DFT results

Within transition-state theory on rev-vdW-DF2//r2SCAN+rVV10, the reaction O-H* + MoCl5 → O-MoCl4* + HCl at a full inhibitor layer of butyltrihydroxysilane (bound by Si(nBu)(OH)3 + H* → SiC4H11O2* + H2O; 2.8 per nm²) on amorphous SiO2 with 4.1 OH per nm² (1.45 nm² cell, gas at 10 Pa) (remark: not checked against measurements; one patch of a glass that a learned potential made; the slab has a lower form; with estimated vibrations) is found to have a log10 of the net rate per site in s⁻¹, ignoring competing reactions (250 °C) of -8.2, a log10 of the net rate per site in s⁻¹, ignoring competing reactions (400 °C) of -6.5 and a log10 of the net rate per site in s⁻¹, ignoring competing reactions (550 °C) of -5.4.
Within transition-state theory on optB88-vdW//r2SCAN+rVV10, the reaction [C2F3O2]* + Hf(NMe2)4 → NMe2* + [C2F3O2]Hf(NMe2)3 (Hf(NMe2)4 = tetrakis(dimethylamido)hafnium) at a full inhibitor layer of CF3COOH (bound by CF3COOH + NH2* → C2O2F3* + NH3; 3.4 per nm²), less one molecule per cell, on amorphous Si$_3$N$_4$, surface groups: 4.3 NH$_2$/nm² + 4.3 NH/nm² (lateral cell area 1.16 nm², under 10 Pa of gas) (remark: not checked against measurements; an unconfirmed saddle; its edge-sharing tetrahedra may be unusually reactive; one patch of a glass that a learned potential made; the slab has a lower form; with estimated vibrations) is found to have a log10 of the net rate per site in s⁻¹, ignoring competing reactions (150 °C) of -19.8, a log10 of the net rate per site in s⁻¹, ignoring competing reactions (250 °C) of -17.1 and a log10 of the net rate per site in s⁻¹, ignoring competing reactions (350 °C) of -15.3.